First-principles data

Compound	Case	Method	Remark	Molecular adsorption energy (negative if bound) [eV]
dried amorphous SiO2, with strained, exposed Si and 1.4 free OH per nm²	B2H6 adsorbed, 1.45 nm² cell	r2SCAN+rVV10	not checked against measurements; one patch of a glass that a learned potential made; the slab has a lower form	-0.38